Computed values

Within r²SCAN+rVV10//rev-vdW-DF2, a (210) slab of IrAl (Pm-3m) (outer planes as cut: Al/Ir/Al/Ir at depths of 0.0/0.7/1.3/2.0 Å) (remark: not checked against measurements) is found to have an E_vac − E_F of 4.21 eV. Within B2GP-PLYP-D3(BJ)//ωB97X-D3(BJ), gaseous CuCl(vtms) (name: chloro(vinyltrimethylsilane)copper) (remark: not checked against measurements) is found to have an E(neutral) − E(anion) with both at the neutral equilibrium geometry of 0.18 eV, an adiabatic EA of 0.66 eV and an anion VDE of 1.03 eV. gaseous RhH(acac)(NH2) (acac: acetylacetonate) was studied in ωB97M-V//ωB97X-D3(BJ), where its ground-state spin degeneracy 2S+1 equals 1. the (11-23) twin boundary of WC (WC structure) was studied in DFT-r2SCAN (remark: not checked against measurements), where its separation work equals 4.98 J/m^2. Within r²SCAN on PBEsol geometries, randomly distributed Si_W substitutional defects in tungsten disilicide (WSi2) (I4/mmm) (W-site fraction 10%, overall site fraction 3.2/100) is found to have a N(E_F) of 0.20 states/(eV atom). Within CCSD(T)//ωB97X-D3(BJ), the gas-phase dissociation FeOCl2 → FeOCl + Cl (remark: not checked against measurements; some of this molecule's thresholds have a large triples correction; a ground state's spin is unsure) is found to have a bond strength (BDE, 0 K) of 2.30 eV. The point defect Zr_Mo in α-molybdenum ditelluride (under the most favourable growth conditions for the dopant, Δμ_Zr = -2.87 eV and Δμ_Mo = -0.6 eV relative to the elemental phases) was studied in r²SCAN+rVV10 with HSE06 band edges (remark: not checked against measurements), where its defect formation energy ΔH_D,q (q = 0, E_F = E_V) equals 1.14 eV, its defect formation energy ΔH_D,q (q = -1, E_F = E_V) equals 1.54 eV, its defect formation energy ΔH_D,q (q = -2, E_F = E_V) equals 2.22 eV and its defect formation enthalpy with the Fermi energy at midgap equals 0.94 eV. The reaction Al* + 3 F* + 2 CO(g) → Al vacancy + AlF3(CO)2(g) at a top Al atom (originally bonded to 4 F and 2 O) on non-crystalline AlOF (rebuilt surface, 1.39 nm² simulation cell) was studied in r²SCAN+rVV10 (remark: not checked against measurements; one site of one small amorphous model), where its total reaction energy per atom removed equals 4.42 eV. H2O adsorbed on a full inhibitor layer of benzaldehyde (bound by benzaldehyde → C7H5O* + ½ H2; 2.5 per nm²) on bare Ru(0001) (1.57 nm² cell) was studied in transition-state theory on rev-vdW-DF2//r²SCAN+rVV10 (remark: r2SCAN+rVV10 missed its lab check on layers' densities and losses; includes a rearrangement of the surface), where its Arrhenius activation energy for molecular desorption (250 °C) equals 0.48 eV, its log10 of the molecular desorption rate constant in s⁻¹ at 150 °C equals 11.6 and its log10 of the molecular desorption rate constant in s⁻¹ at 250 °C equals 12.7. Within PBE0-D3(BJ), the gas-phase reaction CoCp(chd) → Co(chd) + Cp (chd: 1,3-cyclohexadiene) (remark: not checked against measurements; a ground state's spin is unsure) is found to have a BDE at 298 K of 393.5 kJ/mol and a reaction entropy change at 298 K, 1 bar of 219 J/(mol K). Within ωB97X-D3(BJ), gaseous S(O)H⁻ (singlet, anion of: hydridooxosulfur) is found to have a S partial atomic charge (Hirshfeld) of -0.36 e, an O partial atomic charge (Hirshfeld) of -0.60 e and a H partial atomic charge (Hirshfeld) of -0.04 e. Within transition-state theory on r²SCAN+rVV10, the reaction MoOF4 → MoOF3* + F* at a full inhibitor layer of aniline (bound by aniline → C6H6N* + ½ H2; 2.6 per nm²) on bare Mo(110) (1.54 nm² cell, gas at 10 Pa) (remark: not checked against measurements; each molecule is taken to wait as the bound ion; the adsorbed precursor is ionized, so this holds only at about one per cell; the inhibitors move aside, over an unknown barrier; the top may be a constrained point on the way into the layer; with estimated vibrations) is found to have an E_a(from adsorbed state, 400 °C) in the Arrhenius rate law of 1.24 eV, a lg(A/s⁻¹) for the forward reaction of the adsorbed reactant, T = 400 °C of 12.0, a log10 of the rate constant from the adsorbed state in s⁻¹ at 400 °C of 2.7 and a log10 of forward reaction events per site per second at 400 °C, disregarding the reverse reaction of 2.6. a pair of neutral As atoms in vacuum (pair energy minus the sum of the isolated-atom energies, lowest state found) was studied in scalar-relativistic r²SCAN (remark: not checked against measurements), where its potential energy of interaction with the atoms 1.2 Å apart equals 46.11 eV, its potential energy of interaction with the atoms 1.3 Å apart equals 28.39 eV, its potential energy of interaction with the atoms 1.4 Å apart equals 16.53 eV, its potential energy of interaction with the atoms 1.5 Å apart equals 8.586 eV, its potential energy of interaction with the atoms 1.6 Å apart equals 3.354 eV and its potential energy of interaction with the atoms 1.8 Å apart equals -2.040 eV. Within ωB97M-V//ωB97X-D3(BJ), gaseous HfCpCl⁻ (doublet, anion of: chloro(cyclopentadienyl)hafnium) is found to have an E_el(quartet) − E_el(doublet) of 0.52 eV. Si–N bond cleavage in Si(NH2)2(OH)-NHSiH3 (silicon nitride cluster model) via acid hydrolysis with aqueous H3O⁺ (no further explicit waters, etchant at 1 mol/L, associative path) was studied in r²SCAN-D4/SMD//B3LYP-D4 (remark: this method missed its lab check; probably overstates the barrier, as another protonated group would leave first; with so few waters the separated reactants lie too high, so the etchant seems too reactive; ωB97M-V's Si-N barriers are far below those from measured etch rates), where its maximum Gibbs energy rise from the reactants or any minimum to a later transition state at 25 °C equals 112.7 kJ/mol and its per-bond log10 TST rate (rate in s⁻¹) for 1 M etchant at T = 25 °C equals -6.9. SiCH3 adsorbed on Co(0001) was studied in optB88-vdW//rev-vdW-DF2 (remark: the same calculation in rev-vdW-DF2 missed its lab check), where its formation energy relative to CH4(g), SiH4(g) and H2(g) equals -0.83 eV. Within r²SCAN+rVV10, wurtzite-structure ZnO with 2.08% cation-site occupancy by silicon and 2.08% charge-compensating metal-site vacancies (fully relaxed Zn46SiO48 supercell, one special quasi-random structure) is found to have a density (ρ) of 5.643 g/cm^3, an effective polar phonon frequency perpendicular to c of 391 cm⁻¹ and an effective polar phonon frequency (∥ c) of 370 cm⁻¹. Within r²SCAN-D4//ωB97X-D3(BJ), the EI fragmentation TiO + e⁻ → O⁺ + Ti + 2e⁻ in the gas phase (remark: not checked against measurements; a ground state's spin is unsure) is found to have a minimum energy thermochemically required for the reaction at 0 K of 21.35 eV. An O atom (bonded to 2 Ga and 2 Zn; to 2 Ga and 1 Zn without the defect; 2.82 Å from the defect) at an O vacancy (charge +2; the missing O was bonded to 1 Ga and 3 Zn; nearest metals Zn at 2.0 Å, Zn at 2.3 Å, Zn at 2.5 Å, Ga at 3.2 Å and Ga at 3.2 Å) in a-Ga-Zn-O (cation ratio Ga:Zn = 1:1) was studied in DFT-r2SCAN (remark: such values missed their lab check; a learned potential made the glass; includes a lasting rearrangement of the glass), where its ¹⁷O NMR quadrupolar coupling parameter C_Q equals -3.66 MHz and its quadrupolar asymmetry parameter η_Q equals 0.85. the Σ99 (557)[1-10] symmetric tilt grain boundary in diamond-cubic C was studied in DFT-HSE06 (remark: not checked against measurements; a lower structure may exist), where its separation work equals 7.31 J/m^2. atomic C adsorbed on Si-terminated HfSi(210) (axes b < c < a) was studied in rev-vdW-DF2 (remark: this method missed its lab check; the surface itself rearranges), where its formation energy (reference species: CH4(g), H2(g)) equals 2.28 eV. Cl2 adsorbed on Si(111)-(1×1)-H with monolayer H termination of the top Si atoms (associative (non-dissociative) adsorption at 0.87 nm⁻²) was studied in r²SCAN+rVV10 (remark: at best metastable, as a reacted form is lower in r2SCAN+rVV10), where its energy cost of deforming the surface to its adsorbed geometry equals 0.03 eV, its distortion energy of the adsorbate, E_dist,ads equals 0.02 eV, its E_int between the deformed adsorbate and surface equals -0.28 eV, its nonlocal correlation contribution to the adsorption energy (dispersion) equals -0.14 eV, its change in zero-point vibrational energy on adsorption equals 0.01 eV and its highest-frequency harmonic mode of the adsorbate equals 447 cm⁻¹. the gas-phase electron-impact dissociative ionization e + AlCl2(PH3) → AlCl(PH3)⁺ + Cl + 2e was studied in r²SCAN-D4//ωB97X-D3(BJ) (remark: not checked against measurements), where its minimum energy thermochemically required for the reaction at 0 K equals 11.07 eV. The band of the N-H stretch of hydrogen-bonded NH bonded to two Si (the lower in wavenumber of 2 such; one mode per cell) at the reacting site after the step N-H* + SiH2I2 → N-SiH2I* + HI on (0001)-oriented β-Si3N4 with 6.0 NH2 and 6.0 NH surface species per nm² (1.5 nm² per periodic cell) was studied in r²SCAN+rVV10 (remark: such values missed their lab check in r2SCAN+rVV10; the product may have lower forms), where its harmonic frequency ω equals 3223 cm⁻¹ and its harmonic vibrational frequency upon H-to-D isotopic substitution equals 2357 cm⁻¹. the reaction P2* → 2 P* on Al-terminated γ-TiAl(110) was studied in r²SCAN+rVV10//rev-vdW-DF2 (remark: the same calculation in rev-vdW-DF2 missed its lab check; the slab's lower magnetic state isn't used), where its E_a from the adsorbed reactant equals 0.51 eV. Pca2₁ Hf0.5Zr0.5O2 with 3.12% Ca on cation sites, compensated by vacancies on 1.56% of O sites (biaxially strained (-2%) (001) film, one Zr16Hf15CaO63 special quasi-random supercell, monodomain state, direction 1 the long axis and direction 3 the polar axis, with P measured from fluorite) was studied in r²SCAN+rVV10 (remark: not checked against measurements), where its piezoelectric modulus e31 equals -0.51 C m⁻², its piezoelectric modulus e32 equals -1.75 C m⁻², its piezoelectric modulus e15 equals 0.01 C m⁻² and its piezoelectric modulus e24 equals 0.78 C m⁻². Within r²SCAN+rVV10, ilmenite NdLuO3 (zero applied stress) (remark: not checked against measurements; the ilmenite-type cell's phonons weren't tested) is found to have a relative phase energy E − E(perovskite) of 348.1 meV per formula unit. the Ti + Cr system (two neutral atoms in free space) (pair energy minus the sum of the isolated-atom energies, lowest state found) was studied in scalar-relativistic PBE0 (remark: not checked against measurements), where its potential energy of interaction with the atoms 0.2 Å apart equals 9934.8 eV, its potential energy of interaction with the atoms 0.25 Å apart equals 6169.7 eV, its potential energy of interaction with the atoms 0.3 Å apart equals 3971.0 eV, its potential energy of interaction with the atoms 0.35 Å apart equals 2654.0 eV, its potential energy of interaction with the atoms 0.4 Å apart equals 1848.6 eV and its potential energy of interaction with the atoms 0.45 Å apart equals 1339.3 eV. the TiO2 model cluster Ti(OH)2F-OTi(OH)3 at the second intermediate of its titanium–oxygen bond cleavage by H3PO4 in aqueous medium (3 further explicit waters, etchant at 1 mol/L, a path on which the metal first binds the new group; at this point: with the bond whole and a new group other than water on the metal) was studied in ωB97M-V/SMD//B3LYP-D4, where its Wiberg bond index of the Ti–O bond to the leaving group equals 0.41, its q_IAO(central Ti) equals 1.48 e and its q_IAO(leaving O) equals -0.77 e. The reaction Si-O + H2O → Si-OH + H-O of one molecule with one Si-O bond in BPSG with an atomic ratio B:P:Si = 3:2:14 (modeled as Si28B6P4O75) (one bond chosen as representative, 1.62 Å long, coordination 4 O at the attacked Si and 2 Si at the leaving O, angle at that O 143°) was studied in PBE0-D3(BJ) on r²SCAN+rVV10 geometries (remark: not checked against measurements; the glass is a bond-switching model), where its reactant complex energy with respect to the isolated molecule and the empty glass equals -0.22 eV. Within PBE0-D3(BJ), gaseous ScPhCl2 is found to have an electric dipole moment of 3.91 D, an E_HOMO of -7.83 eV, a computed HOMO/LUMO gap, ΔE_H-L of 5.50 eV, a ZPE of 241.0 kJ/mol, an absolute entropy at 298 K (standard state) of 432 J/(mol K) and a harmonic wavenumber of the most intense infrared absorption of 474 cm⁻¹. Within DFT-r2SCAN, an O atom (neighbours Zn at 2.00 Å (which has 4 O), In at 2.15 Å (6 O), In at 2.16 Å (6 O), In at 2.20 Å (6 O)) in amorphous InGaZnO4 (a-InGaZnO4) (melt-quench model no. 2, without defects) (remark: not checked against measurements; a learned potential made the glass) is found to have an O 1s binding energy shift without final-state effects, relative to the O average in the defect-free film of -0.29 eV.